MnB2O4 (Ama2) was studied in r2SCAN+U, where its computed least direct gap equals 4.57 eV. Within hybrid DFT (HSE06), aluminum phosphide (P42/mnm) is found to have a computed least direct gap of 2.58 eV. In the lab, AlP (F-43m) shows a smallest direct gap of 3.62 eV. InKSn2 (P212121) was studied in hybrid DFT (HSE06), where its computed least direct gap equals 0.81 eV. Cr2F7Tl (C2/m) was studied in hybrid DFT (HSE06), where its computed least direct gap equals 3.97 eV. GaH2Rb (Pnma) was studied in hybrid DFT (HSE06), where its computed least direct gap equals 1.85 eV, its density equals 3.18 g/cm³ and its energy above competing phases equals -32 meV/atom. lithium hydrosulfide (Ama2) was studied in hybrid DFT (HSE06), where its computed least direct gap equals 4.66 eV, its density equals 1.40 g/cm³ and its energy above competing phases equals -24 meV/atom. Experiment gives LiHS (P42/mmc) a density of 1.38 g/cm³. thallium nitrite (Amm2) was studied in hybrid DFT (HSE06), where its computed least direct gap equals 3.18 eV. lithium cyanate (R3m) was studied in hybrid DFT (HSE06), where its computed least direct gap equals 6.52 eV. beryllium fluoride (P41212) was studied in hybrid DFT (HSE06), where its computed least direct gap equals 10.92 eV. Cs2O3Sn2 (R-3m) was studied in hybrid DFT (HSE06), where its computed least direct gap equals 1.58 eV. Within hybrid DFT (HSE06), Ag2BaS4Sn (I222) is found to have a computed least direct gap of 2.08 eV, a density of 4.85 g/cm³ and an energy above competing phases of -48 meV/atom. When Ag2BaS4Sn (I222) is measured, the density is 5.003 g/cm³ (orthorhombic, single crystal, X-ray density). Within HSE06+D3, brucite Mg(OH)2 (P-3m1) is found to have a computed least direct gap of 6.56 eV, a density of 2.51 g/cm³ and an energy above competing phases of -5 meV/atom. Measurements on it find a density of 2.4 g/cm³ (brucite). Within hybrid DFT (HSE06), Ag2F8Zr (I422) is found to have a computed least direct gap of 3.19 eV. Within r2SCAN+U, SrY2Fe2O7 (P42/mnm) is found to have a computed least direct gap of 2.95 eV. Within hybrid DFT (HSE06), Cu3Se2Tl (C2/m) is found to have a computed least direct gap of 0.93 eV. NaO6ScTi2 (R-3) was studied in hybrid DFT (HSE06), where its computed least direct gap equals 5.22 eV. Within hybrid DFT (HSE06), TlAgZn2Te4 (I-42m) is found to have a computed least direct gap of 0.89 eV. BBa2InS5 (Cm) was studied in DFT (r2SCAN), where its computed least direct gap equals 2.58 eV. Li3Ni2F9 (P1) was studied in r2SCAN+U, where its computed least direct gap equals 0.83 eV. ordered Ga0.5Al0.5N (P3m1) was studied in hybrid DFT (HSE06), where its computed least direct gap equals 4.21 eV. Within hybrid DFT (HSE06), BeF4O4P2 (I-42d) is found to have a computed least direct gap of 8.30 eV. Within r2SCAN+U, MgO3V2 (P63/mmc) is found to have a computed least direct gap of 2.47 eV. SrCo2O3 (Cmc21) was studied in r2SCAN+U, where its computed least direct gap equals 1.83 eV. Within hybrid DFT (HSE06), Cl4LiOTa (I-4) is found to have a computed least direct gap of 4.23 eV. MnNi4O5 (R-3m) was studied in r2SCAN+U, where its computed least direct gap equals 2.88 eV. sodium superoxide (P21/c) was studied in DFT (r2SCAN), where its computed least direct gap equals 0.50 eV. Ca5Cl6Cu2O4 (I4/mmm) was studied in r2SCAN+rVV10, where its computed least direct gap equals 1.27 eV. Within hybrid DFT (HSE06), RbLa3O5 (P63mc) is found to have a computed least direct gap of 4.66 eV. Within r2SCANh, TlGaO2 (Ima2) is found to have a computed least direct gap of 3.48 eV, a computed band gap with spin-orbit coupling of 3.14 eV, a density of 8.14 g/cm³ and an energy above competing phases of -16 meV/atom. Within r2SCAN+U+rVV10, LiMnRuCl6 (P312) is found to have a computed least direct gap of 0.51 eV. La2ThSnSe3 (Cc) was studied in hybrid DFT (HSE06), where its computed least direct gap equals 0.51 eV. Within hybrid DFT (HSE06), ZnHf(BO3)2 (R-3) is found to have a computed least direct gap of 6.65 eV, a density of 6.06 g/cm³ and an energy above competing phases of 49 meV/atom.